Computed values

formula  case  theory  remark  result
interstitial O atom in a symmetric Pt(111)/amorphous Al₂O₃/Pt(111) structure  1.2 Å from the electrode's outer plane at interface 1, 9.9×10¹³ per cm²  DFT-PBEsol  one site in one model; only its sign was checked against measurements  electron Schottky barrier shift (positive if the effective work function rises) 0.06 eV
*CH₃C(O)CHCHCHC → *CH₃C(O)CHCCHC + *H over Ru(0001)  -  harmonic transition-state theory on rev-vdW-DF2  this method missed its lab check on barriers  log10 of the forward rate constant in s⁻¹ at 200 °C 11.3; log10 of the forward rate constant in s⁻¹ at 300 °C 11.7; log10 of the forward rate constant in s⁻¹ at 400 °C 12.0; log10(k_rev/s⁻¹) at 300 °C, per site at unit coverages 8.0
Al₂O₃(0001) (α phase, clean surface)  surface Al atom (bonded to 3 O, and to N of the adsorbate; 0.5 Å above the adsorbate-free surface's top heavy atom) beside the adsorbed product of the step Hf(NEtMe)4 → Hf(NEtMe)3* + NEtMe*, coverage 0.73 per nm²  r2SCAN ΔSCF on r2SCAN+rVV10 geometries  its lab check passed, but had no case like this; its calibration, in a metal, may not carry over; the product may have lower forms  Al 2p3/2 core ionization energy (relative to the vacuum level of the surface with no adsorbate, calibrated using one experimental peak) 77.08 eV
amorphous InGaZnO_x (In/Ga/Zn molar ratio 10/1/1)  O atom (neighbours In at 2.11 Å (which has 6 O), In at 2.12 Å (4 O), Zn at 2.13 Å (4 O), In at 2.28 Å (3 O); 3.35 Å from the defect) at an O vacancy (charge 0; the missing O was bonded to 3 In; nearest metals In at 1.3 Å, In at 1.9 Å, In at 2.5 Å, In at 3.6 Å and In at 3.6 Å)  LAK ΔSCF on r2SCAN geometries  not checked against measurements; a learned potential made the glass; includes a lasting rearrangement of the glass  O 1s chemical shift in binding energy, referenced to the average of all O sites in the defect-free film 0.47 eV
amorphous Si3N4 with 4.3 NH2 and 4.3 NH per nm², carrying the product of N-H* + Ru(EtCp)(dmpd) → N-Ru(EtCp)* + Hdmpd  reaction Ru(EtCp)* + H2 → RuH(EtCp)* + H* (with that H on an atom that held the fragment), 1.16 nm² cell, gas at 10 Pa  transition-state theory on HSE06-D3(BJ)//r2SCAN+rVV10  not checked against measurements; a higher saddle may lie on the way; an unconfirmed saddle; from a constrained structure, not a true saddle; its edge-sharing tetrahedra may be unusually reactive; one patch of a glass that a learned potential made; the precursor's own reaction is doubtful; the reference surface relaxed to a lower form; the slab has a lower form  log10 of the rate constant of the reverse reaction in s⁻¹ at 250 °C 5.6
Ge in place of one N atom 0.8 Å below the N-terminated ε-TaN(10-11) surface  Ge relaxes off the site  r2SCAN+rVV10 on rescaled rev-vdW-DF2 geometries  the same calculation in rev-vdW-DF2 missed its lab check on pure metals  substitution energy (Ge taken from solid Ge, N returned to gaseous NH3 minus 3/2 H2) 1.58 eV; energy of the impurity at this site relative to the same kind of site 4.8 Å deep (negative means more stable here) -4.97 eV
gas-phase dissociative ionization e⁻ + Ta(NtBu)F3 → TaF3⁺ + NtBu + 2 e⁻  -  PBE0-D3(BJ)//ωB97X-D3(BJ)  not checked against measurements  minimum energy thermochemically required for the reaction at 0 K 13.97 eV
adsorbate-free Co(0001) surface  ordered monolayer of the phosphonic acid C11H25O4P (R-PO(OH)2 → RPO3H* + ½ H2, R = 11-hydroxyundecyl)  r2SCAN+rVV10 on rev-vdW-DF2 geometries  this kind of calculation missed its lab check  molecular areal density of lowest energy per molecule (candidates 3.17, 3.81 and 4.76) 3.81 molecules/nm²